DFT results

Task: estimate the r2SCAN+rVV10 result for In2PtK4 (P-3m1).
Answer: net magnetization 0.00 Bohr magnetons per atom

Q: What does r2SCAN give for the (20-21) surface plane of Lu2O2S (lutetium oxysulfide) (P63/mmc) (remark: may be polar)?
A: The surface formation energy is 1.32 J m-2.